Crystal; Symmetry; Method; Result
orthorhombic Ba2SrZn2; Cmmm; DFT (r2SCAN); "Bader volume averaged over Ba sites 37.2 Å^3; Bader volume averaged over Sr sites 62.7 Å^3; Bader volume averaged over Zn sites 35.8 Å^3"
hexagonal AmZn5; P6/mmm; DFT (r2SCAN); "Bader volume averaged over Am sites 22.6 Å^3; Bader volume averaged over Zn sites 16.2 Å^3"
monoclinic NbNi4P16; C2/c; DFT (r2SCAN); "Bader volume averaged over Nb sites 12.7 Å^3; Bader volume averaged over Ni sites 10.7 Å^3; Bader volume averaged over P sites 15.9 Å^3"
MgAg3Zn3; P63/m; DFT (r2SCAN); "Bader volume averaged over Mg sites 6.0 Å^3; Bader volume averaged over Ag sites 20.6 Å^3; Bader volume averaged over Zn sites 14.6 Å^3"
monoclinic K2SeS2O6; P21/c; DFT (r2SCAN); "Bader volume averaged over K sites 20.2 Å^3; Bader volume averaged over Se sites 34.3 Å^3; Bader volume averaged over S sites 5.9 Å^3; Bader volume averaged over O sites 18.2 Å^3"
PtIrTe6; R-3; r2SCAN+rVV10; "Bader volume averaged over Pt sites 21.2 Å^3; Bader volume averaged over Ir sites 20.4 Å^3; Bader volume averaged over Te sites 26.7 Å^3"
rhombohedral CeTh4O10; R-3m; DFT (r2SCAN); "Bader volume averaged over Ce sites 15.3 Å^3; Bader volume averaged over Th sites 17.1 Å^3; Bader volume averaged over O sites 13.3 Å^3"
monoclinic TlTaBr6; C2/c; r2SCAN+rVV10; "Bader volume averaged over Tl sites 28.8 Å^3; Bader volume averaged over Ta sites 12.1 Å^3; Bader volume averaged over Br sites 36.1 Å^3"
Ca5Pt2Ag; I4/mcm; DFT (r2SCAN); "Bader volume averaged over Ca sites 16.8 Å^3; Bader volume averaged over Pt sites 38.8 Å^3; Bader volume averaged over Ag sites 54.6 Å^3"
Ni5Ir; Cmmm; DFT (r2SCAN); "Bader volume averaged over Ni sites 10.3 Å^3; Bader volume averaged over Ir sites 15.9 Å^3"
SrMnGe; P4/nmm; DFT (r2SCAN); "Bader volume averaged over Sr sites 21.3 Å^3; Bader volume averaged over Mn sites 15.9 Å^3; Bader volume averaged over Ge sites 35.1 Å^3"
monoclinic Sr2CaTi3O9; Pm; DFT (r2SCAN); "Bader volume averaged over Sr sites 15.2 Å^3; Bader volume averaged over Ca sites 11.8 Å^3; Bader volume averaged over Ti sites 6.7 Å^3; Bader volume averaged over O sites 12.6 Å^3"
monoclinic MgIrGa3; P21/m; DFT (r2SCAN); "Bader volume averaged over Mg sites 7.2 Å^3; Bader volume averaged over Ir sites 23.9 Å^3; Bader volume averaged over Ga sites 17.8 Å^3"
orthorhombic Ti6Rh5Pd; Immm; DFT (r2SCAN); "Bader volume averaged over Ti sites 9.8 Å^3; Bader volume averaged over Rh sites 20.0 Å^3; Bader volume averaged over Pd sites 19.3 Å^3"
CsBiBr4; P21/c; r2SCAN+rVV10; "Bader volume averaged over Cs sites 40.6 Å^3; Bader volume averaged over Bi sites 22.3 Å^3; Bader volume averaged over Br sites 41.2 Å^3"
monoclinic Ni7Sn3; C2/m; DFT (r2SCAN); "Bader volume averaged over Ni sites 12.1 Å^3; Bader volume averaged over Sn sites 15.6 Å^3"
K3Ca2SbO6; C2/m; DFT (r2SCAN); "Bader volume averaged over K sites 18.2 Å^3; Bader volume averaged over Ca sites 11.9 Å^3; Bader volume averaged over Sb sites 9.6 Å^3; Bader volume averaged over O sites 15.6 Å^3"
tetragonal Sr2Pt4GaSi3; P-4m2; DFT (r2SCAN); "Bader volume averaged over Sr sites 16.8 Å^3; Bader volume averaged over Pt sites 24.5 Å^3; Bader volume averaged over Ga sites 13.9 Å^3; Bader volume averaged over Si sites 13.6 Å^3"
tetragonal FrAuI3; I4/mmm; r2SCAN+rVV10; "Bader volume averaged over Fr sites 45.5 Å^3; Bader volume averaged over Au sites 23.3 Å^3; Bader volume averaged over I sites 45.4 Å^3"
hexagonal Ca3C3Te; P-6m2; DFT (r2SCAN); "Bader volume averaged over Ca sites 14.2 Å^3; Bader volume averaged over C sites 18.5 Å^3; Bader volume averaged over Te sites 45.1 Å^3"
monoclinic Fr4Be3O5; C2/c; DFT (r2SCAN); "Bader volume averaged over Fr sites 35.0 Å^3; Bader volume averaged over Be sites 1.6 Å^3; Bader volume averaged over O sites 18.7 Å^3"
monoclinic Cu2HgSiSeS3; Cm; DFT (r2SCAN); "Bader volume averaged over Cu sites 14.1 Å^3; Bader volume averaged over Hg sites 23.8 Å^3; Bader volume averaged over Si sites 6.9 Å^3; Bader volume averaged over Se sites 27.6 Å^3; Bader volume averaged over S sites 24.5 Å^3"
tetragonal HfPd5Ag2; I4/mmm; DFT (r2SCAN); "Bader volume averaged over Hf sites 12.3 Å^3; Bader volume averaged over Pd sites 16.7 Å^3; Bader volume averaged over Ag sites 16.0 Å^3"
rhombohedral Y8SiP3Se4; R-3m; DFT (r2SCAN); "Bader volume averaged over Y sites 15.6 Å^3; Bader volume averaged over Si sites 33.0 Å^3; Bader volume averaged over P sites 31.0 Å^3; Bader volume averaged over Se sites 32.4 Å^3"